Computed values

We ran r2SCAN meta-GGA on AlBi2MnO6 (space group #146) and found that its magnetization M is 0.40 μ_B/atom.